Ca<sub>2</sub>PbZr<sub>3</sub>O<sub>9</sub> (space group #62) was studied in r2SCAN meta-GGA, where its shear modulus equals 85 GPa and its Young's modulus equals 217 GPa.
Within r2SCAN meta-GGA, CoMnSe2 (space group P-4m2) is found to have a shear modulus of 19 GPa and a Young's modulus of 52 GPa.
SnAs<sub>2</sub>Te<sub>4</sub> (space group #166) was studied in r2SCAN+rVV10, where its shear modulus equals 25 GPa and its Young's modulus equals 60 GPa.
α-ThSi2-type lanthanum disilicide (space group #141) was studied in r2SCAN meta-GGA, where its shear modulus equals 42 GPa and its Young's modulus equals 108 GPa.